First-principles data

r2SCAN predicts that the (10-11) surface of Ru5Pt (space group P-62m) (ending in Ru over Pt and, on the other side, ending in Ru over Ru, Ru, Ru and Pt) has an average surface formation energy of 3.23 J m-2 and an isotropic part of the mean tensile surface stress of 3.5 N/m.

r2SCAN gives the ordered PbZr0.25Ti0.75O3(100) surface (space group I4mm, no. 107) (terminated by ZrTi3O8 over Pb4O4, from the bulk band edges) an electron affinity χ of 3.19 eV.

r2SCAN with HSE06 band edges gives phosphorus-site carbon in Ba2MgGa2P4 (space group C2/m, no. 12) (4i, frac. coords. 0.21 0 0.18, growth conditions minimizing the defect's E_form) a formation energy at the VBM for charge state +1 of 1.77 eV and a formation energy at the VBM for charge state -1 of 2.84 eV.

r2SCAN with HSE06 band edges gives an aluminum interstitial in monoclinic AlNbO4 (space group C2/m, no. 12) (at the allowed chemical potentials that minimize its formation energy) (remark: further charges may be stable) a defect formation energy at mid-gap of 1.13 eV.

r2SCAN+rVV10 with HSE06 band edges gives rock-salt LaP (space group Fm-3m) a Fermi-level limit for hole doping measured upward from the top of the valence band of -0.52 eV and an n-type doping limit below the CBM of -2.75 eV.

r2SCAN predicts that the AlSiCN(11-20) surface (space group P3m1, no. 156) (terminated by AlSiCN over AlSiCN) has an energy of occupied surface states above the valence band maximum of 0.38 eV, an offset of the empty surface band minimum below the bulk CBM of 1.03 eV and a mean in-plane tensile surface stress of -0.8 N/m.

r2SCAN with HSE06 band edges predicts that a lithium antisite on the germanium site in Li2SrGeS4 (space group I-42m, no. 121) (at the allowed chemical potentials that minimize its formation energy) has a defect formation energy at mid-gap of 2.04 eV.

r2SCAN gives the B2 YbZn(111) surface (terminated by half a plane of Zn over Yb) a perpendicular relaxation of the outermost zinc atoms away from the slab's central plane of -0.34 angstrom.

r2SCAN predicts that the (010) surface of CuV3O8 (space group P-1) (ending in VO over O) has a perpendicular relaxation of the outermost oxygen atoms away from the slab's central plane of -0.22 angstrom and a perpendicular relaxation of the outermost vanadium atoms away from the slab's central plane of -1.52 angstrom.

r2SCAN gives the (101) surface of Ho3Al2 (space group P42/mnm) (ending in Ho over Al) a specific surface energy of 1.13 J m-2.

HSE06 gives a missing strontium atom in Sr2MgTeO6 (space group C2/m, no. 12) (remark: further charges may be stable) a trap level Et − Ev (1+/1-) of 0.70 eV, a trap depth Ec − Et (1+/1-) of 3.88 eV, a trap level Et − Ev (1-/2-) of 0.77 eV and a trap depth Ec − Et (1-/2-) of 3.81 eV.

r2SCAN gives the (301) surface of Ti5N2 (space group C2/c) (ending in Ti over Ti3N2) a perpendicular relaxation of the outermost titanium atoms away from the slab's central plane of -0.02 angstrom.

r2SCAN+rVV10 with HSE06 band edges gives Al on Zn's site in Mg3ZnSe4 (space group P-43m) a trap level Et − Ev (1+/0) of 3.20 eV and a trap depth Ec − Et (1+/0) of 0.05 eV.

r2SCAN with HSE06 band edges gives magnesium-site lithium in normal spinel MgAl2O4 (remark: further charges may be stable) a trap level Et − Ev (0/1-) of 1.87 eV and a trap depth Ec − Et (0/1-) of 5.30 eV.

r2SCAN predicts that the NbPt2(110) surface (space group Immm, no. 71) (terminated by NbPt2 over NbPt2) has a mean in-plane tensile surface stress of 4.0 N/m.

PBE0 gives indium-site molybdenum adjacent to indium-site zirconium in c-In2O3 a binding energy Eb for Mo_{In}^{•••} + Zr_{In}^{•} → (Mo_{In}–Zr_{In})^{••••} (positive = bound) of -0.90 eV, a binding energy Eb for Mo_{In}^{••} + Zr_{In}^{•} → (Mo_{In}–Zr_{In})^{•••} (positive = bound) of -0.61 eV and a binding energy Eb for Mo_{In}^{•} + Zr_{In}^{•} → (Mo_{In}–Zr_{In})^{••} (positive = bound) of -0.28 eV.